Calculated properties

According to r2SCAN+rVV10, the hexagonal aluminum diboride (0001)/hexagonal molybdenum diselenide (0001) interface has a shortest interfacial contact distance of 3.36 Å and an interfacial dipole of 0.78 eV.
According to r2SCAN+rVV10, P3221 SiO2(10-10) on P4/mmm TiAl(101) (remark: this method missed its lab check) has a film electronic permittivity (out-of-plane) of 2.43.
At the r²SCAN level, NiGe(101)/Ge(111) interface with Se substituted for Ge (impurity sheet density 1.79×10¹⁴ cm⁻²) (remark: an idealized interface; this method failed its lab check) shows an energy difference ΔE (Ge site in the bulk-like region of NiGe minus main interfacial site) of 1.46 eV.
At the r2SCAN+rVV10 with HSE06 band edges level, Pm-3m Pd3Sn(111) on Pnma LaGaO3(110) (remark: this method failed a lab check: a barrier's change between two metals on one substrate) shows a barrier height ΦBn of 2.77 eV and a barrier height ΦBp of 2.73 eV.
At the a dielectric-dependent hybrid + spin-orbit coupling level, the sodium tantalate/yttrium scandate heterojunction on a (001) AgTaO3 substrate (remark: this method failed a lab check: barrier for electrons) shows a conduction band discontinuity ΔEc (positive if higher in the second layer) of 2.679 eV.
At the r2SCAN+rVV10 with HSE06 band edges level, orthorhombic Sr2In2O5 (100) covered by NiAs-type rhodium monotelluride (10-10) (remark: this method failed a lab check: a barrier's change between two metals on one substrate) shows a barrier height ΦBn of 0.13 eV and a barrier height ΦBp of 2.17 eV.
According to r²SCAN, gallium replacing silicon at the interface between PtSi(001) and Si(001) (impurity sheet density 0.84×10¹⁴ cm⁻²) (remark: an idealized interface; this method failed its lab check) has an energy difference ΔE (Si site in the bulk-like region of PtSi minus main interfacial site) of -0.04 eV.
According to r2SCAN with HSE06 band edges, the AlGaN2 (0001)/zirconium interface (remark: this method failed its lab check) has a barrier height ΦBn of 1.33 eV and a barrier height ΦBp of 2.85 eV.